Simulation summary

Task: estimate the GGA-PBE result for YTiGe (I4/mmm).
Answer: ρ 5.47 g/cm³, signed distance to the hull of all other phases (positive above) 23 meV/atom, atomisation energy per atom 5.09 eV/atom and density of states at the Fermi level 0.83 per eV per atom

Q: What does r2SCAN+U+rVV10 give for Pb2MnVO6 (Cm)?
A: The net magnetization is 0.00 μB/atom.

Q: What does r²SCAN give for Hf2Nb2N3 (R-3m)?
A: The bulk modulus B_0 is 251 GPa.

Task: estimate the r2SCAN+rVV10 result for Ba1 H1 P1 (P21/m, #11).
Answer: average volume per atom 24.5 Å3/atom

Q: What does PBE force theorem, Monte Carlo give for Cu1 F6 Li1 Ni1 (R-3, #148) (transition: Curie)?
A: The Curie temperature from the magnetic force theorem is 370 K.

Q: What does r²SCAN give for Co7 Ga2 Ge2 Nb4 (Fmm2, #42)?
A: The max. atomic moment is 1.43 μB, the magnetization is 0.40 T, the abs((N_↑ − N_↓)/(N_↑ + N_↓)) at E_F is 100 % and the magnetic energy difference ΔE = E_other − E_FM (lowest-energy other order) is 46.2 meV per magnetic atom.

Task: estimate the TASK result for Ca3 O6 U1 (R-3, #148).
Answer: computed E_g^dir − E_g (TASK) 0.00 eV

Task: estimate the GGA-PBE result for Cl4 Cu1 Rb2 (Cmce, #64).
Answer: formation energy from the elements -1.39 eV/atom

Q: What does r²SCAN give for Na4 Ni1 O4 (P42/nmc, #137)?
A: The net magnetization is 0.00 μB/atom.

Q: What does r²SCAN give for Pt3 Zr5 (P63/mcm, #193)?
A: The net magnetization is 0.00 μB/atom.

Task: estimate the DD-r2SCANH with spin-orbit coupling result for Au2O3 (Fdd2).
Answer: DD-r2SCANH minimum direct gap minus fundamental gap 0.26 eV

Task: estimate the r²SCAN result for Cs2 O11 Ta4 (Imm2, #44).
Answer: average volume per atom 17.3 Å3/atom